When RhNiAl (P3m1) is calculated with PBEsol+SOC, the density of states N(E) averaged over approximately EF ± 0.2 eV is 1.174 states/eV per atom, the largest single-site spin moment (m_max) is 0.314 μB and the largest single-atom μ_orb (magnitude) is 0.034 μB. We ran r2SCAN meta-GGA on CuInSn2O6 (R3) (+2% uniaxial strain along [11-20]) (remark: doubtful: the average over energy may be far from the value at the Fermi level itself, and can even change the other way) and found that its density of states N(E) averaged over approximately EF ± 0.2 eV is 0.647 states/eV per atom.